Calculated properties

| crystal | space group | method | onset of direct absorption at 1 per μm [eV] | calculated onset above band gap [eV] | onset of direct absorption at 10 per μm [eV] | direct absorption at 589 nm [per μm] | efficiency of an ideal solar cell 0.5 μm thick by direct absorption [%] |
|---|---|---|---|---|---|---|---|
| TlVW2O8 | P-3m1 | r²SCAN+U shifted to the HSE06 gap | 4.14 | 1.18 | 4.63 | 0.00 | 1.0 |
| triclinic C6H6ClO2PSn | P-1, No. 2 | r²SCAN+rVV10 shifted to the HSE06 gap | 4.67 | 0.12 | 4.97 | 0.00 | 0.0 |